Simulation summary

Within PBEsol ΔSCF on r2SCAN+rVV10 geometries, a surface Zr atom (bonded to 6 O and H; 0.9 Å below the adsorbate-free surface's top heavy atom) beside reacted B2H6 (rearranged) on bare monoclinic-phase ZrO2 (-111) substrate (surface coverage 0.75 nm⁻²) (remark: its lab check passed, but had no case like this; its calibration, in a metal, may not carry over; other products may be lower; less sure for a transition metal in a compound) is found to have an EB(Zr 3d5/2) (adsorbate-free surface E_vac = 0, calibrated to one experimental line) of 186.43 eV.